With DFT-r2SCAN, we obtain for Hf2Be3Ga [R-3m] (no spin) a modulus of rigidity of 91 GPa and a modulus of elasticity of 220 GPa.

With DFT-r2SCAN, we obtain for hexagonal NiTe (remark: the magnetic order is undecided) a total magnetic moment per atom of 0.00 μB per atom.